Crystal & Symmetry & Case & Theory & CO adsorption energy (HSE06) [eV] \\
\hline
MgZn$_3$O$_4$ & Pmn2$_1$ & (210)-oriented surface, slab: large & the study of adsorption in HSE06 (starting from r²SCAN's structures) & -0.45 \\